First-principles data

Task: estimate the r2SCAN result for Li4LuSc3C2O4 (space group R-3m).
Answer: density 4.74 g/cm³, energy above competing phases 29 meV/atom and cohesive energy 5.55 eV/atom

Q: What does r²SCAN+rVV10 give for Rh₃InS₆ (space group I4₁/amd)?
A: The density is 5.29 g/cm³, the energy above competing phases is 44 meV/atom and the cohesive energy is 4.49 eV/atom.

Task: estimate the r2SCAN result for BiSn₅Rh₆ (space group P31m).
Answer: density 10.02 g/cm³, energy above competing phases 17 meV/atom, cohesive energy 4.69 eV/atom and states at Fermi level 0.35 per eV per atom

Task: estimate the r²SCAN+rVV10 result for Y5Ru2Bi (space group I4/mcm).
Answer: density 6.99 g/cm³, energy above competing phases 23 meV/atom, cohesive energy 5.21 eV/atom and states at Fermi level 0.84 per eV per atom